{"formula": "InAsF6", "sg": "R-3", "xc": "r²SCAN", "hole mass (harmonic mean over directions) [m_e]": 4.166}